At the HSE06+D3(BJ) level, As4SO3 (P1) (remark: doubtful: the cell and its end members may not have kept one structure) shows a formation energy referenced to the C2/m phases of AsS and AsO of 35.41 meV/atom.
According to HSE06+D3(BJ), As4S3O (P1) (remark: doubtful: the cell and its end members may not have kept one structure) has a formation energy referenced to the C2/m phases of AsS and AsO of 17.85 meV/atom.